Q: What does r2SCAN+U give for CrVF6 [#148] (at 300 K)?
A: The κ_lat (a axis) is 11 W/m·K, the lattice thermal conductivity along [010] is 11 W/m·K and the lattice thermal conductivity κl in the c direction is 17 W/m·K.

Task: estimate the DFT (r2SCAN) result for cubic calcium metatantalate.
Answer: bulk modulus B 171 GPa